First-principles data

Co incorporated on the Ti sublattice in rutile titanium dioxide (charge +1, spin 1, about C1 symmetry, nucleus: O with 3 Ti at 1.93 to 1.98 Å, 2.81 Å from the atom with the most spin) was studied in r²SCAN on HSE06 geometries (remark: this charge is never the stable one), where its C<sub>Q</sub>(¹⁷O) equals 1.51 MHz and its integrated spin magnetization in the atom's Voronoi volume equals 0.022 electrons.
Within r²SCAN on HSE06 geometries, Au at an interstitial site in alpha-alumina [R-3c, no. 167] (charge 0, spin 1/2, about C1 symmetry, nucleus: O with 3 Al at 1.82 to 1.95 Å and 1 Au at 2.23 Å, 2.23 Å from the atom with the most spin) (remark: this charge is never the stable one) is found to have a C<sub>Q</sub>(¹⁷O) of 1.71 MHz and an integrated spin magnetization in the atom's Voronoi volume of 0.145 electrons.
Al on Hf's site next to interstitial H in HfO2 [Pca21] (charge -1, spin 1/2, about C1 symmetry, nucleus: O with 4 Hf at 2.10 to 2.27 Å, 2.27 Å from the atom with the most spin) was studied in r²SCAN on HSE06 geometries (remark: this charge is never the stable one; the electron may be partly the host's own; the sign means little, as η is near 1), where its C<sub>Q</sub>(¹⁷O) equals 1.08 MHz.
Ca incorporated on the Ga sublattice adjacent to Li at an interstitial site in β-gallium oxide [C2/m, no. 12] (charge +1, spin 1/2, on the Ga site with 6 O at a mean 2.00 Å, about C1 symmetry, nucleus: O with 3 Ga at 1.84 to 1.97 Å, 2.78 Å from the atom with the most spin) was studied in r²SCAN on HSE06 geometries, where its C<sub>Q</sub>(¹⁷O) equals 3.40 MHz and its integrated spin magnetization in the atom's Voronoi volume equals 0.105 electrons.
B incorporated on the Si sublattice adjacent to S incorporated on the O sublattice in alpha-quartz silica [P3<sub>2</sub>21, no. 154] (charge 0, spin 1/2, about C1 symmetry, nucleus: O with 2 Si at 1.61 Å, 3.19 Å from the atom with the most spin) was studied in r²SCAN on HSE06 geometries, where its C<sub>Q</sub>(¹⁷O) equals -5.26 MHz and its integrated spin magnetization in the atom's Voronoi volume equals 0.017 electrons.
Ca incorporated on the Zr sublattice adjacent to Ta incorporated on the Zr sublattice in baddeleyite (zirconia) (charge -2, spin 1/2, about C1 symmetry, nucleus: O with 3 Zr at 2.10 to 2.31 Å and 1 Ta at 2.24 Å, 2.24 Å from the atom with the most spin) was studied in r²SCAN on HSE06 geometries, where its C<sub>Q</sub>(¹⁷O) equals -1.17 MHz and its integrated spin magnetization in the atom's Voronoi volume equals 0.038 electrons.